Computed values

Task: estimate the DFT (PBEsol) result for Pt₄NiCu₃ [P4/mmm, No. 123] (uniaxially strained by +3% along [100]).
Answer: volume 13.2 Å³/atom

Task: estimate the r2SCAN meta-GGA result for PtZnPb₂O₆ [R3, No. 146].
Answer: density 9.955 g/cm³, mean distance to the nearest neighbour 2.086 Å, lattice constant a 5.595 Å, lattice constant c 14.23 Å and mean distance from the Zn site to its 6 nearest neighbours 2.150 Å